Calculated properties

formula	symmetry	system	method	remark	result
amorphous In-Ga-Zn oxide (In:Ga:Zn = 2:1:1)	-	O atom (bonded to 1 In, 1 Ga and 1 Zn; 2.86 Å from the defect) at an O vacancy (charge 0; the missing O was bonded to 2 Ga and 1 Zn; nearest metals Ga at 1.4 Å, Ga at 1.5 Å, Zn at 2.1 Å, Ga at 2.8 Å and Ga at 3.7 Å)	LAK on r2SCAN geometries	such values missed their lab check; a learned potential made the glass	C_Q(¹⁷O) 4.10 MHz
clean Ru(0001)	-	ordered monolayer of the phosphonic acid C2H7O3P (R-PO(OH)2 → RPO3H* + ½ H2, R = ethyl), 4.54 molecules per nm², 2 per cell	r2SCAN+rVV10 on rev-vdW-DF2 geometries	not checked against measurements	energy change per molecule on reaction of the gas with the uncoated surface (negative if energy is released) -2.54 eV; bare-substrate work function 5.16 eV
wurtzite GaN with Mg on 8.33% of the cation sites and Zr on 8.33% of the cation sites	-	(0001) film at -2% biaxial strain, one quasi-random Ga40Mg4Zr4N48 cell	r2SCAN	not checked against measurements	longitudinal bulk acoustic wave velocity along the c axis, open circuit 7.86 km s⁻¹
a free-standing (101) film of 12 cation layers cut from monoclinic (P21/c) Hf0.5Zr0.5O2	-	Hf and Zr in alternate planes, bare	one-shot HSE06 on r2SCAN+rVV10 orbitals and geometries	this method missed its lab check; the k-mesh can miss a band edge	ionisation potential from the bulk valence band maximum averaged over the two faces 6.92 eV
fluorinated bixbyite Y2O3(111) with 3.1 F/nm²	-	reaction Y(CH3)2* + F* + Al(CH3)3(g) → Y(CH3)3* + AlF(CH3)2(g) at a top Y atom (originally bonded to 3 O and 3 F), 1.94 nm² cell	rev-vdW-DF2//r2SCAN+rVV10	not checked against measurements; a state may be metastable	ligand-uptake reaction energy 0.95 eV
GaMe3 adsorbed on bare bixbyite In2O3(111)	-	coverage 0.56 per nm², intact	r2SCAN+rVV10	at best metastable, as a reacted form is lower in r2SCAN+rVV10	minimum Ga-O distance between adsorbate Ga and surface O 2.02 Å; largest change in Ga-C bond length on adsorption 0.082 Å
amorphous oxide with a metal composition of In:Ga:Zn = 3:2:1	-	In atom (bonded to 6 O; 3.49 Å from the defect) at interstitial H (charge -1; as H on metal; nearest metals In at 1.9 Å, In at 2.0 Å, Ga at 2.8 Å, Ga at 3.0 Å and In at 3.5 Å)	r2SCAN	such values missed their lab check, which had only other elements; a learned potential made the glass; the structure isn't a minimum in HSE06; usually not the lowest form at this charge	¹¹⁵In NMR quadrupolar coupling parameter C_Q 136 MHz; electric-field-gradient (EFG) asymmetry η 0.49
β-Si3N4	-	P at the N position, charge -1, spin 1/2, on the N site with 3 Si at a mean 1.74 Å, about C1 symmetry, nucleus: P with 3 Si at 2.08 to 2.18 Å, part of the defect, 2.18 Å from the atom with the most spin	PBEsol on HSE06 geometries	this charge is never the stable one; the isotropic part lacks core polarization; in a test radical the isotropic part was over 25% off the all-electron value	A_iso(³¹P) 18.8 MHz; anisotropic part of the ³¹P hyperfine tensor, (A∥ − a_iso)/2 2.33 MHz
amorphous InGaZnO4	-	Ga atom (bonded to 4 O; 3.38 Å from the defect) at an O vacancy holding one H (charge -1; as H on metal; the missing O was bonded to 1 In, 2 Ga and 1 Zn; nearest metals Ga at 2.0 Å, Zn at 2.0 Å, Ga at 2.2 Å, In at 2.4 Å and Zn at 3.3 Å)	r2SCAN	such values missed their lab check; a learned potential made the glass; it may ionize in a larger cell; metals trap two of the electrons, and in HSE06 such forms are almost never as stable as charge +1	⁷¹Ga C_Q -16.7 MHz; electric-field-gradient (EFG) asymmetry η 0.48
OH adlayer on Si-terminated MnP-type RhSi(011) (b < a < c)	-	1.58 nm² cell	optB88-vdW//rev-vdW-DF2	not checked against measurements; the surface itself rearranges; lies above a mixture of thinner and denser layers in rev-vdW-DF2	E_f per adsorbate at 6.3 nm⁻² (average, referenced to H2O(g) and H2(g)) -1.10 eV; E_f per adsorbate at 7.6 nm⁻² (average, referenced to H2O(g) and H2(g)) -0.99 eV; E_f per adsorbate at 10.1 nm⁻² (average, referenced to H2O(g) and H2(g)) -0.82 eV; E_f per adsorbate at 12.6 nm⁻² (average, referenced to H2O(g) and H2(g)) -0.71 eV
CoSi2	Fm-3m	free-standing 1.84 nm thick (111) film, 18 atomic layers, both faces Si-terminated and cut 0.77 Å above the next Co layer, with 8.2 H atoms/nm² adsorbed in an ordered layer on the top face, 300 K, current along [10-1]	RPBE on rescaled r2SCAN geometries	not checked against measurements	G_ball/W (ΔEF = -0.2 eV) 17.7 G₀/nm; G_ball/W (ΔEF = -0.1 eV) 16.2 G₀/nm; G_ball/W (ΔEF = +0.1 eV) 15.3 G₀/nm; G_ball/W (ΔEF = +0.2 eV) 14.1 G₀/nm
the Σ17 (530)[001] symmetric tilt grain boundary in CsCl-type IrAl	-	-	r2SCAN	not checked against measurements	work of separation, W_sep 3.16 J/m²